- CaHfO3 (R-3), (11-20) surface, 8.3 Å film: HSE06 hybrid DFT E_vac − E_CBM 1.79 eV
- MgYRh (P-62m): GGA-PBEsol mean atomic volume 20.1 Å^3/atom
- trigonal RaCd₂P₂(112̄0) surface (P3̄m1), 11.0 Å thin film: HSE06 hybrid DFT calculated direct gap E_g,dir 1.076 eV
- monoclinic Cu₂Hg₄Al₂Te₃Se₅ (Pm): PET-OMat-S (machine-learned potential) mean atomic volume 28.3 Å^3/atom
- hexagonal PdNiSn (P6̄2m): MACE-MPA-0 (machine-learned potential) stiffness matrix element C44 54.28 GPa, Voigt-Reuss-Hill Poisson ratio ν_VRH 0.377, speed of sound (longitudinal, polycrystalline) 4.377 km s⁻¹, transverse acoustic velocity v_T in polycrystalline form 1.944 km s⁻¹, Debye temperature Θ_D from the average sound velocity 259.9 K
- Ga12Al6O2N13As3 (Cm), close pair: HSEsol density of states within about 0.4 eV of the Fermi energy 0.063 states/eV per atom
- hexagonal Ni₂Ge (P6₃/mmc): HSE06 hybrid DFT density of states within about 0.4 eV of the Fermi energy 0.388 states/eV per atom
- orthorhombic ordered SrMg₀.₂₅Zn₀.₇₅ (Pmm2), neutral antisite Mg on the Sr sublattice (next to 7 Zn), supercell size: 32 atoms, reference: pure elements: HSE06 hybrid DFT (remark: doubtful: it includes the strain energy of another functional's geometry) E_form 0.47 eV